DFT results

We ran r²SCAN on RhCu7 [Fm-3m] and found that its cell volume per atom is 11.8 Å³/atom. When scheelite-type PbWO4 [I41/a] is calculated with r2SCAN+rVV10, the magnetic moment is 0.00 μ_B/atom. When HgZn3Te4 [Pmn21] is calculated with r2SCAN+rVV10, the compression modulus is 50 GPa. We ran r2SCAN+rVV10 on the MgSb<sub>4</sub>Se<sub>7</sub> (10-14) surface [P-3m1] and found that its surface energy σ is 0.43 J m⁻². We ran r2SCAN, from the Fermi surface on AsBaSb [P2<sub>1</sub>/m] and found that its mean plasma energy ħω_p is 2.77 eV. When NbMo5 [Cmmm] is calculated with r2SCAN+rVV10, from the optical spectrum, the Drude plasma frequency is 7.54 eV. We ran HSE06 on CdH<sub>2</sub>IN [Pmma] and found that its calculated energy gap is 3.42 eV. We ran r2SCAN+rVV10 on the CaSnSr (100) surface [Pnma] and found that its ionization energy is 2.44 eV. When the O<sub>4</sub>PtV (100) surface [I4<sub>1</sub>md] is calculated with r²SCAN, the surface energy σ is 0.80 J m⁻². When the (01-15) surface of Mn2InCr3Se8 [R-3m] is calculated with r²SCAN (remark: may be polar), the surface energy σ is 0.59 J m⁻². We ran PBEsol, with independent particles on Sc10Ga3Sb3 [P-62m] (gap: HSE06, wavelength: 365, period: 100, width: 30, height: 150) and found that its film RI at 365 nm is 2.66 and its film extinction coefficient at 365 nm is 1.86. When Ba2TmCu3O7 [Pmmm] is calculated with r²SCAN, the ρ<sub>calc</sub> is 7.29 g/cm3, the formation energy with respect to competing phases is 14 meV per atom and the density of states at the Fermi level is 0.19 per eV per atom.